Calculated properties

O-O dimer formed by self-trapped holes (peroxide, defect charge +2) in a-Ga₂O₃, in a few-Å radius around an O site at the VB edge, original nearest neighbors Ga 1.84 Å, Ga 1.92 Å, Ga 2.11 Å by r²SCAN (remark: a learned potential made the glass; not checked against measurements, and a related check on crystals missed; one site in one model) => charge-state transition level (2+/0) under the CBM 2.11 eV, charge-state transition level (2+/0) referenced to the VBM 0.12 eV
F_O defect in a-In-Ga-Zn-O with a cation ratio of In:Ga:Zn = 1:2:1, on a host O site, original nearest neighbours Ga (1.85 Å), Ga (1.86 Å) and In (2.22 Å) by HISS (remark: a learned potential made the glass; not checked against measurements; one site in one model) => charge-state transition level (+/-) under the CBM -0.27 eV
a-In-Ga-Zn-O (In:Ga:Zn = 4:1:1) containing an O_i defect, peroxide site, bond lengths at q = 0: O(1)–Zn 2.01 Å, O(1)–In 2.21 and 2.65 Å, O(2)–In 2.20 and 2.26 Å by HISS (remark: a learned potential made the glass; not checked against measurements, and a related check on crystals missed; one site in one model; includes a lasting rearrangement of the glass) => charge-state transition level (0/2-) under the CBM 0.70 eV, charge-state transition level (0/2-) referenced to the VBM 2.51 eV
H_i in a-In-Ga-O (In:Ga = 1:5), N = 180 atoms, sample 8 by DD-PBE0 (remark: a learned potential made the glass; not checked against measurements) => (+1/-1) CTL below the CBM (minimum-energy site for each charge, hydridic H only at -1) 0.04 eV, thermodynamic (+1/-1) level measured downwards from the conduction band minimum, with the site optimized separately for each charge state 0.37 eV
N_O defect in a-In-Ga-Zn-O with a cation ratio of In:Ga:Zn = 1:3:2, averaged over sites by HSE (remark: a learned potential made the glass; not checked against measurements, and a related check on crystals missed; a single hole may be bound too weakly) => charge-state transition level (+/0) under the CBM 1.15 eV, charge-state transition level (0/-) under the CBM 1.16 eV, charge-state transition level (+/0) referenced to the VBM 1.67 eV, charge-state transition level (0/-) referenced to the VBM 1.65 eV
O interstitial in amorphous InGaZnO₄ (cooling rate 270 K/ps), at a site where it rests at charge 0 as a peroxide ion, with O bonded to Zn at 1.91 Å, Ga at 2.05 Å, and O bonded to Ga at 1.98 Å, Zn at 1.99 Å by HSE06 (relaxed in HSE06) (remark: a learned potential made the glass; not checked against measurements, and a related check on crystals missed; the RPA puts such levels lower in energy; one site in one model) => charge-state transition level (0/2-) under the CBM 1.14 eV
N_O defect in a-In-Ga-Zn-O with a cation ratio of In:Ga:Zn = 1:1:2, on a host O site, original nearest neighbours Ga (1.86 Å), Ga (1.88 Å) and Zn (1.99 Å) by HSE (remark: a learned potential made the glass; not checked against measurements, and a related check on crystals missed; a single hole may be bound too weakly; one site in one model; includes a lasting rearrangement of the glass) => charge-state transition level (+/0) under the CBM 1.59 eV, charge-state transition level (+/0) referenced to the VBM 0.84 eV
O_i in a-In-Zn-O (In:Zn = 5:1), site optimized at q = 0 to a peroxide unit, with In neighbors 2.19, 2.20 and 2.64 Å from one O and 2.13 and 2.29 Å from the other by r²SCAN (remark: a learned potential made the glass; not checked against measurements, and a related check on crystals missed; the RPA puts such levels lower in energy; one site in one model; includes a lasting rearrangement of the glass) => charge-state transition level (0/2-) under the CBM 0.06 eV
F_O defect in a-In-Ga-Zn-O with a cation ratio of In:Ga:Zn = 1:1:4, 4-fold O site, pre-defect Zn–O distances 1.99/2.03/2.04/2.09 Å by r²SCAN (remark: a learned potential made the glass; not checked against measurements; one site in one model; in a larger cell the conduction band may take its electrons) => charge-state transition level (+/-) under the CBM -0.88 eV
N-for-O substitution in amorphous In-Ga oxide with 1 In to every 1 Ga, on a host O site, original nearest neighbours Ga (1.90 Å), Ga (1.92 Å) and In (2.24 Å) by r²SCAN (remark: a learned potential made the glass; not checked against measurements, and a related check on crystals missed; the RPA puts such levels lower in energy; one site in one model; may include the glass's own relaxation; includes a lasting rearrangement of the glass) => charge-state transition level (+/-) under the CBM 0.66 eV
Cl-for-O substitution in amorphous In-Ga oxide with 1 In to every 2 Ga, at an O site with original Ga–O bond lengths of 1.86, 1.87 and 2.06 Å by HSE06 (relaxed in HSE06) (remark: a learned potential made the glass; not checked against measurements; one site in one model; includes a lasting rearrangement of the glass) => charge-state transition level (+/-) under the CBM -0.78 eV
an O vacancy in amorphous In-Ga-Zn oxide (In:Ga:Zn = 1:3:6), 154-atom sample no. 6 by HSE (remark: a learned potential made the glass; not checked against measurements; the RPA puts such levels lower in energy) => thermodynamic (+2/0) level measured downwards from the conduction band minimum, with the site optimized separately for each charge state 0.03 eV